- Ti4CrCN4 (space group R3m), Pb-on-Ti substitution (site 2 of 4), sublattice concentration 1/16: PBEsol+DMFT largest long-lived d-shell local moment in the paramagnetic state 2.414 μ_B, maximum short-time (τ = 0) d-shell moment 2.760 μ_B
- MnSb4Se7 (space group C2/m), I-on-Se substitution (next to 1 Mn and 3 Sb), sublattice concentration 1/21: PBEsol (remark: not the ground state; doubtful: the moment doesn't fit the electron count, so bands are partly filled on this k-mesh) cell spin magnetic moment 14.51 μ_B, max. atomic spin moment m_s 4.214 μ_B
- Fe2CoGe (space group F-43m), (110) surface, 4.0 Å film: PBEsol work function φ 4.69 eV
- CoPdNi4 (space group P3m1), (11-20) slab, t_film = 5.1 Å: HSE06 (remark: doubtful: the run may have ended in a false, metastable or unconverged electronic or spin state) average DOS within approximately ±0.2 eV of the Fermi level 0.292 states/eV per atom, spin polarisation of the electronic states near the Fermi level -27.30 %, max. atomic spin moment m_s 2.247 μ_B
- Pt3B2 (space group R-3c), (10-10) slab, t_film = 3.4 Å: r2SCAN calculated energy gap 0.00 eV
- Ta2Nb2AsP7 (space group P1): PBEsol+DMFT largest long-lived d-shell local moment in the paramagnetic state 0.073 μ_B, maximum short-time (τ = 0) d-shell moment 1.697 μ_B, quasiparticle mass enhancement 1/Z 1.024
- Pt2NiCu9 (space group P-3m1), Pd-on-Pt substitution, sublattice concentration 1/6: PBEsol average DOS within approximately ±0.4 eV of the Fermi level 0.584 states/eV per atom
- Sc3GaO (space group P6_3/mmc), (10-10) slab, t_film = 21.0 Å: r2SCAN average DOS within approximately ±0.2 eV of the Fermi level 0.967 states/eV per atom